First-principles data

We ran r²SCAN on fcc Al with Ga in place of Al at its Σ7 (321)[-111] symmetric tilt grain boundary (GB coverage: 1 Ga/(0.30 nm²), loading: tension along the GB normal, T: 0 K, lateral lattice: fixed, bicrystal: 52 sites, min. width: 4.9 Å, GB spacing: 14 Å, strain reference: clean bicrystal length) (remark: a rearranged structure's, as its atoms slid first) and found that its distance between the Al-Ga neighbours that the load stretches most (at the highest stress) is 4.53 Å, its radius of the largest void, to the nearest nucleus (at the highest stress) is 2.6 Å and its largest lateral slip between neighbouring atoms (at the highest stress) is 1.7 Å.